{"compound": "Ti-alloyed polar Pca2₁ Hf0.25Zr0.75O2 with Ti on 6.25% of cation sites", "system": "stress-free, one quasi-random Zr23Hf7Ti2O64 cell", "method": "r2SCAN+rVV10", "remark": "not checked against measurements", "mean optical permittivity": 5.10}
{"compound": "one HF molecule on free-standing monolayer 1H-MoS2 with a vacancy of one Mo and three of its S neighbours (cut from the upper face)", "method": "rev-vdW-DF2 on r2SCAN+rVV10 geometries", "remark": "r2SCAN+rVV10 missed its lab check on the few such cases measured; the defect has reconstructed, with an atom moved to another site; one such state, which may not be the lowest", "energy relative to the free gas (dissociated and chemisorbed) [eV]": -0.41}
{"compound": "PdSi", "space_group": "Pnma", "system": "MnP-type structure, axes b < a < c, in tension along [010], other stresses relaxed", "method": "RPBE", "true tensile stress (at 1% tensile strain) [GPa]": 0.65, "true tensile stress (at 2.5% tensile strain) [GPa]": 1.70, "true tensile stress (at 5% tensile strain) [GPa]": 3.67, "true tensile stress (at 7.5% tensile strain) [GPa]": 5.73, "true tensile stress (at 10% tensile strain) [GPa]": 7.50, "true tensile stress (at 12.5% tensile strain) [GPa]": 9.30}
{"compound": "the gas-phase dissociative electron attachment e⁻ + ZnEt(iPr) → Zn(iPr) + C2H5⁻", "method": "CCSD(T)//ωB97X-D3(BJ)", "remark": "not checked against measurements", "thermochemical threshold energy at 0 K [eV]": 3.07}
{"compound": "rutile germania", "system": "germanium-site vanadium, charge 0, spin 1/2, about D2h symmetry, nucleus: O with 2 Ge at 1.87 to 1.90 Å and 1 V at 1.91 Å, 1.91 Å from the atom with the most spin, mean of 4 alike", "method": "HSE06", "principal ¹⁷O hyperfine value (smallest in size) [MHz]": 1.95, "principal ¹⁷O hyperfine value (middle in size) [MHz]": 6.25, "principal ¹⁷O hyperfine value (largest in size) [MHz]": 11.6, "core-polarization part of the isotropic ¹⁷O hyperfine coupling [MHz]": -2.38}
{"compound": "the reaction HCOOH* → COOH* + H* on Ir(111) precovered with 3.1 acac per nm²", "system": "1.61 nm² cell, acac: acetylacetonate", "method": "harmonic transition-state theory on optB88-vdW//rev-vdW-DF2", "remark": "the same calculation in rev-vdW-DF2 missed its lab check on clean surfaces' barriers; the layer rearranges into a lower form than its reference; the layer has a lower arrangement that the search missed; counts from the reactant's rearranged layer; the top may be too high, as its layer is in a higher form than the reactant's; the search may have missed a lower arrangement of the layer", "log10 of the forward rate constant in s⁻¹ (200 °C)": 2.9, "log10 of the forward rate constant in s⁻¹ (300 °C)": 4.3, "log10 of the forward rate constant in s⁻¹ (400 °C)": 5.3}
{"compound": "reaction Ru(EtCp)2* → Ru(cyclo[C(CHCH3)CHCHCHCH])(EtCp)* + H* on Al-terminated RuAl(100) precovered with 13.6 H per nm²", "system": "1.61 nm² cell", "method": "r2SCAN+rVV10//rev-vdW-DF2", "remark": "the same calculation in rev-vdW-DF2 missed its lab check on clean surfaces' barriers", "activation barrier from the adsorbed reactant [eV]": 1.56}
{"compound": "quartz (silica)", "space_group": "P3221", "system": "carbon–germanium defect pair (C_Si–Ge_Si), in its lowest form at each charge", "method": "DD-r2SCAN", "remark": "not checked against measurements", "relaxation volume (charge 0) [Å³]": -28.8, "slope of the formation energy with tensile biaxial strain in the (001) plane (charge 0) [meV/%]": 113, "slope of the formation energy with tensile strain under uniaxial stress along [100] (charge 0, minimum over orientations) [meV/%]": 11, "slope of the formation energy with tensile strain under uniaxial stress along [100] (charge 0, maximum over orientations) [meV/%]": 74}
{"compound": "α-Al2O3(0001) originally bare, then O → 2 F substitution at 0.7 per nm²", "system": "recoil ejection of F from the surface, kick along the outward normal to the F atom, which has 3 F-Al bonds to the surface and lies 2.33 Å below the highest atom, 1.37 nm² cell at 0 K, one trajectory after a recoil of 14.97 eV", "method": "r2SCAN molecular dynamics", "kinetic energy of the F along the normal (at 4.42 fs) [eV]": 14.09, "kinetic energy of the F along the normal (at 9.07 fs) [eV]": 11.84, "kinetic energy of the F along the normal (at 13.37 fs) [eV]": 8.96, "kinetic energy of the F along the normal (at 19.34 fs) [eV]": 6.06, "kinetic energy of the F along the normal (at 26.07 fs) [eV]": 4.59, "kinetic energy of the F along the normal (at 34.82 fs) [eV]": 3.51}
{"compound": "a-HfO2 with F coverage of 6.7 nm⁻²", "system": "surface Hf atom (bonded to 5 O and F, and to C of the adsorbate; 3.3 Å below the adsorbate-free surface's top heavy atom) beside intact adsorbed GaMe3, coverage 0.84 per nm²", "method": "r2SCAN ΔSCF on r2SCAN+rVV10 geometries", "remark": "its lab check passed, but had no case like this; one small patch, and a learned potential made the glass; the surface is metastable, as it has a lower form; less sure for a transition metal in a compound", "core-level Hf 4f7/2 binding-energy shift (relative to the substrate's own line) [eV]": 0.78, "initial-state part of the Hf 4f7/2 shift (relative to the substrate's own line) [eV]": 0.80, "final-state (screening) part of the Hf 4f7/2 shift (relative to the substrate's own line) [eV]": -0.02}
{"compound": "4H-silicon carbide", "space_group": "P63mc", "system": "defect pair of silicon-site phosphorus and silicon-site vanadium, in its lowest form at each charge", "method": "HSE06", "remark": "the pair may not be bound; not checked against measurements", "lowest principal value of the elastic dipole (positive if it expands the crystal) (charge +2, Fermi level at the valence band top) [eV]": -9.5, "middle principal value of the elastic dipole (positive if it expands the crystal) (charge +2, Fermi level at the valence band top) [eV]": 2.1, "highest principal value of the elastic dipole (positive if it expands the crystal) (charge +2, Fermi level at the valence band top) [eV]": 4.9}
{"compound": "amorphous In-Ga-Zn oxide (In:Ga:Zn = 10:1:1)", "system": "O atom (bonded to 2 In and 1 Ga at 1.82 to 2.14 Å), defect-free, quenched sample 5", "method": "LAK on r2SCAN geometries", "remark": "such values missed their lab check; a learned potential made the glass", "quadrupole coupling C_Q of ¹⁷O [MHz]": 3.16}
{"compound": "hafnium silicate (HfSiO4)", "space_group": "I41/amd", "system": "silicon–silicon defect pair (Si_Hf–Si_Hf), charge +2, C1 symmetry, atom: one of the defect's two Si, with 4 O as neighbours", "method": "r2SCAN", "remark": "further local modes may be missing", "on-site force constant (stiffest axis, with all other atoms held) [eV/Å²]": 66.1, "on-site force constant (middle axis, with all other atoms held) [eV/Å²]": 40.2, "on-site force constant (softest axis, with all other atoms held) [eV/Å²]": 26.5}
{"compound": "amorphous In-Ga-Zn oxide (In:Ga:Zn = 1:3:6)", "system": "O atom (of a hydroxyl; neighbours Zn at 1.94 Å (which has 4 O), Zn at 1.99 Å (5 O), Zn at 2.07 Å (5 O); H at 0.991 Å; 0.99 Å from the defect) at interstitial H (charge +1; as a hydroxyl; nearest metals Zn at 2.3 Å, Zn at 2.4 Å, Zn at 2.5 Å, Ga at 2.8 Å and Zn at 2.8 Å), 1 eV broadening, energy scale calibrated to ZnO's measured peak", "method": "r2SCAN with half a core hole", "remark": "such values missed their lab check; a learned potential made the glass", "onset of the O K-edge absorption (where the cross-section reaches 0.25 Mb) [eV]": 534.07, "centroid of the O K-edge absorption (over 528 to 548 eV) [eV]": 540.52, "peak energy of the O K-edge absorption (1st of 4 peaks) [eV]": 537.3, "peak energy of the O K-edge absorption (2nd of 4 peaks) [eV]": 540.0, "peak energy of the O K-edge absorption (3rd of 4 peaks) [eV]": 542.2, "peak energy of the O K-edge absorption (4th of 4 peaks) [eV]": 546.3}
{"compound": "oxygen vacancy with 2 incorporated hydrogen atoms near the interface of amorphous La2O3 on amorphous SiO2", "system": "6.0 Å into the amorphous SiO2 from interface 1", "method": "HSE06", "remark": "one site in one model; a metastable level; the passivant doesn't stay bonded at the defect; the defect moves or rebonds away from this site; includes a wider rearrangement of the stack; its rebonding leaves an atom further out short of a bond; an unsure charge correction; this method missed its lab check", "transition level above valence band of amorphous La2O3 (+4/+3) [eV]": 1.19}
{"compound": "the aqueous equilibrium [Sn(C2H9N2)(OH)(H2O)3]²⁺ + C2H8N2 ⇌ [Sn(C2H8N2)(C2H9N2)(OH)]²⁺ + 3 H2O", "system": "ligand, in any protonation state: ethylenediamine", "method": "ωB97M-V/SMD//B3LYP-D4 with no outer waters", "remark": "this method missed its lab check; the method's mean absolute error on like measurements is 9.3 log units", "log10 of the binding constant at 25 °C": 10.9, "standard Gibbs energy of reaction at 25 °C [kJ/mol]": -62.0}
{"compound": "amorphous HfAl2O5", "system": "reaction Al-O + HCl → Al-Cl + H-O of one molecule with one Al-O bond, at one 1.99 Å bond picked for a low transition state, with the attacked Al bonded to 5 O, and the leaving O to 2 Al and 1 Hf at angles of 86° and 130° to the bond", "method": "r2SCAN on r2SCAN+rVV10 geometries", "remark": "the same calculation in r2SCAN+rVV10 missed its lab check on reaction energies; a learned potential made the glass; other bonds change too; the search is unsure in glasses with a metal; the molecule falls apart with no barrier", "reaction energy (from the free gas and the empty glass, negative if favourable) [eV]": 0.05}
{"compound": "W(s) formation from WCl6(g) and 6 SiH(CH3)3(g) with 6 SiCl(CH3)3(g) and 3 H2(g) as by-products", "method": "rev-vdW-DF2", "remark": "this method missed its lab check, putting depositions too far uphill", "electronic reaction energy [eV]": -4.89, "reaction free energy with each gas at 1 bar (200 °C) [eV]": -6.05, "reaction free energy with each gas at 1 bar (300 °C) [eV]": -6.27, "reaction free energy with each gas at 1 bar (400 °C) [eV]": -6.50}
{"compound": "alpha-gallium nitride", "system": "arsenic–lithium defect pair (As_N–Li_Ga), charge -1, spin 1/2, about C3v symmetry, nucleus: N with 4 Ga at 1.94 to 1.96 Å, 3.46 Å from the atom with the most spin, mean of 3 alike", "method": "HSE06", "principal ¹⁴N hyperfine value (smallest in size) [MHz]": 4.22, "principal ¹⁴N hyperfine value (middle in size) [MHz]": 4.27, "principal ¹⁴N hyperfine value (largest in size) [MHz]": 9.54, "core-polarization part of the isotropic ¹⁴N hyperfine coupling [MHz]": -1.67}
{"compound": "aluminium fluoride (AlF3)", "system": "Al knock-on, α-AlF3 structure, bonded to 6 F, 176-atom cell at 0 K, kicked along [-0.73 1 -0.27 0.68], 43° from pointing at a bonded neighbour, on a line that passes 0.8 Å from the F atom 3.6 Å ahead", "method": "r2SCAN molecular dynamics", "greatest kinetic energy of any other atom (after a recoil of 11.9 eV) [eV]": 1.7, "greatest kinetic energy of any other atom (after a recoil of 14.3 eV) [eV]": 2.0, "greatest kinetic energy of any other atom (after a recoil of 17.2 eV) [eV]": 2.3, "greatest kinetic energy of any other atom (after a recoil of 20.6 eV) [eV]": 2.6, "greatest kinetic energy of any other atom (after a recoil of 24.8 eV) [eV]": 2.9, "greatest kinetic energy of any other atom (after a recoil of 27.1 eV) [eV]": 3.0}
{"compound": "α-gallium(III) oxide", "system": "gallium-site lithium (Li_Ga)", "method": "DD-RSH-CAM", "remark": "a further charge may be stable", "highest stable charge [e]": 3, "lowest stable charge [e]": -2}
{"compound": "A-lanthana", "system": "nitrogen–silicon defect pair (N_O–Si_La), charge -1, spin 1/2, on the O site with 4 La at a mean 2.39 Å, about C1 symmetry, nucleus: La with 7 O at 2.33 to 2.85 Å, 3.76 Å from the atom with the most spin", "method": "r2SCAN on HSE06 geometries", "remark": "this charge is never the stable one; the cell is far too small for this state", "net spin on the atom (in its Voronoi cell) [electrons]": 0.115}
{"compound": "β-silicon nitride", "space_group": "P63/m", "system": "phosphorus–titanium defect pair (P_Si–Ti_Si), charge 0, spin 1/2, about C1 symmetry, nucleus: Si with 4 N at 1.68 to 1.76 Å, 2.99 Å from the atom with the most spin", "method": "HSE06", "remark": "the isotropic part lacks core polarization", "isotropic ²⁹Si hyperfine coupling a [MHz]": -12.2, "axial ²⁹Si hyperfine coupling b (A∥ = a + 2b) [MHz]": 0.49}
{"compound": "rutile tin dioxide", "space_group": "P42/mnm", "system": "gallium–indium defect pair (Ga_Sn–In_Sn), charge -1, spin 1/2, about Cs symmetry, nucleus: Sn with 6 O at 2.04 to 2.07 Å, 4.78 Å from the atom with the most spin", "method": "DD-PBE0 on HSE06 geometries", "net spin on the atom (in its Voronoi cell) [electrons]": 0.000}
{"compound": "Ni substituting for Al at the Σ5 (310)[001] symmetric tilt grain boundary in θ-CuAl2", "system": "1.1 solute atoms per nm²", "method": "r2SCAN", "remark": "may include another fault beside the boundary", "shortest Ni-Al distance [Å]": 2.34, "shortest Ni-Cu distance [Å]": 2.54, "Bader charge of the Ni solute [e]": -2.40, "expansion normal to the boundary, relative to the clean one [Å]": -0.09}
{"compound": "rhenium (Re)", "space_group": "P63/mmc", "system": "suspended (10-10)-oriented film, 1.91 nm in thickness,, 16 atomic layers, both faces Re-terminated and cut 0.80 Å above the next layer, 300 K, current along [1-210]", "method": "RPBE on rescaled r2SCAN geometries", "remark": "not checked against measurements", "ballistic conductance per width [G₀/nm]": 24.9, "ballistic conductance per cross-sectional area [×10¹⁵ S/m²]": 1.00, "ratio to the bulk's ballistic conductance per area": 0.911, "ratio to the bulk's conductivity (at the same constant relaxation time)": 0.734}
{"compound": "amorphous indium zinc oxide with an atomic In:Zn ratio of 1:2", "system": "Zn atom (bonded to 4 O; 3.94 Å from the defect) at interstitial H (charge +1; as a hydroxyl; nearest metals Zn at 2.2 Å, Zn at 2.5 Å, In at 2.6 Å, In at 2.6 Å and In at 2.8 Å)", "method": "HSE06 on r2SCAN geometries", "remark": "such values missed their lab check; a learned potential made the glass", "quadrupole coupling C_Q of ⁶⁷Zn [MHz]": 14.4}
{"compound": "aqueous-phase conversion of [Mn(C2H5O7P2)(H2O)4]⁻ to [Mn(C2H4O7P2)(H2O)4]²⁻ with release of H⁺", "system": "ligand, in any protonation state: 1-hydroxyethane-1,1-diphosphonate", "method": "ωB97M-V/C-PCM//B3LYP-D4 with no outer waters and a literature proton hydration energy", "remark": "the same calculation in ωB97M-V/SMD missed its lab check", "pKa at 25 °C": 12.1}
{"compound": "gas-phase protolysis SiH(N(CH3)2)(OCH3)2 + CH3OH → Si(N(CH3)2)(OCH3)3 + H2", "method": "PBE0-D3(BJ)//ωB97X-D3(BJ)", "remark": "the same calculation in ωB97M-V missed its lab check on activation energies", "activation enthalpy at 298 K (from separated reactants, singlet path) [kJ/mol]": 97.4}
{"compound": "gamma-indium monoselenide", "space_group": "R3m", "system": "platinum at an interstitial site (Pt_i)", "method": "DD-RSH-CAM", "distance from the Pt atom to its nearest neighbour, Se (charge +1) [Å]": 2.60, "distance from the Pt atom to its nearest neighbour, In (charge 0) [Å]": 2.63}
{"compound": "a single Ir adatom at an A step (with a square microfacet) of Os(0001)", "method": "PBEsol", "remark": "the same calculation in r2SCAN+rVV10 missed its lab check on barriers", "hopping barrier on the upper terrace [eV]": 0.798, "hopping barrier along the step's foot [eV]": 1.506, "barrier for descending the step by a hop, from its upper edge [eV]": 0.768, "Ehrlich-Schwoebel barrier by a hop (descent saddle less terrace saddle) [eV]": -0.325, "barrier for descending the step by exchange, from its upper edge [eV]": 1.056, "Ehrlich-Schwoebel barrier by exchange (descent saddle less terrace saddle) [eV]": -0.038}
{"compound": "O(2×2)/Ru(0001) surface with hcp-site O at 1/4 ML coverage", "system": "Br atom (in Br3Ti; bonded to Ti, and to 3 Ru of the surface) of reacted TiBr4 (split into Br3Ti (on O and Ru) and Br (on Ru)), coverage 0.99 per nm²", "method": "r2SCAN on r2SCAN+rVV10 geometries", "remark": "other products may be lower", "Bader charge of Br (ground state) [e]": -0.40, "Bader charge of Br (with the core hole, counting its charge) [e]": 0.01, "adsorbate's gain of Bader electrons with the core hole (which overstates the charge transfer)": 0.70}